{"formula": "ordered NbAs0.5P0.5", "sg": "No. 44", "xc": "MACE-MPA-0 (machine-learned potential)", "remark": "without LO-TO splitting", "maximum zone-center phonon frequency (no LO-TO splitting) [cm^-1]": 290}
{"formula": "Al3Ti2", "sg": "No. 166", "xc": "PET-OMat-S (machine-learned potential)", "single-crystal elastic constant C11 [GPa]": 82.34, "single-crystal elastic constant C12 [GPa]": 158.5, "single-crystal elastic constant C13 [GPa]": 39.68, "single-crystal elastic constant C33 [GPa]": 235.9, "single-crystal elastic constant C44 [GPa]": 6.43}
{"formula": "Sr2HfSnO6", "sg": "P4/mmm", "xc": "PBEsol", "a [Å]": 4.096, "cell length c [Å]": 8.130, "density [g/cc]": 6.919, "mean distance to the closest neighbouring atom [Å]": 2.201}
{"formula": "AuCuSn2", "sg": "P-6m2", "case": "-2% uniaxial strain along [1-100]", "xc": "PBEsol", "average strain perpendicular to the loading direction [%]": 0.730}
{"formula": "ZrAlCN", "sg": "No. 123", "case": "ε_biax = +0.75% in the (001) plane", "xc": "PBE", "density of electronic states g(E) within roughly 0.2 eV on either side of the Fermi level [states/eV per atom]": 0.248, "strain energy E_s [meV per atom]": 1.833, "avg. in-plane stress (+ = tension) [GPa]": 3.482}
{"formula": "Al2O3", "sg": "Pna21", "case": "-1.2% biaxial strain in the (010) plane", "xc": "rigid-ion Morse (force field)", "strain energy E_s [meV per atom]": 3.300, "avg. in-plane stress (+ = tension) [GPa]": -5.071}
{"formula": "Pd3Ru3Sc2C2", "sg": "No. 115", "case": "at the lattice parameters of Sc2Ru3Ni3C2", "xc": "PBE", "density of electronic states g(E) within roughly 0.2 eV on either side of the Fermi level [states/eV per atom]": 0.443}
{"formula": "ordered Ta0.75Nb0.25C", "sg": "No. 12", "xc": "LAK", "remark": "doubtful: it includes the strain energy of another functional's geometry", "ΔE_f [eV atom⁻¹]": -0.7}